Computed values

an As vacancy with added 2 H near the interface of Al2O3 on As-terminated In0.5Ga0.5As(001), 1.1 Å into the In0.5Ga0.5As from interface 1, the upper As-terminated (001) face of In0.5Ga0.5As against Al2O3
functional: HSE06 hybrid DFT
remark: one site in one model; the passivant doesn't stay bonded at the defect; its depth differs with its charge; this method missed its lab check
A$_{iso}$(115In) of the atom with the highest spin population, q = +4: 2824.5 MHz